Compound  System  Functional  Remark  O 1s binding energy shift relative to O bonded to 2 H in gas-phase H2O [eV]
α-cristobalite SiO2(101) with 4.9 single silanols per nm²  O atom (in C6H20HfN3O3Sn; bonded to Sn and Hf; accepting an H bond from O) of the adsorbed product of the step Hf-O-H* + Sn(NMe2)4 → Hf-O-Sn(NMe2)3* + HNMe2 (earlier: HfCl4 binds at O-H and loses Cl as HCl, then H2O replaces the grafted group's Cl with OH, releasing HCl (three times)), coverage 0.61 per nm²  PBEsol ΔSCF on r2SCAN+rVV10 geometries  not checked against measurements; the product may have lower forms  -3.98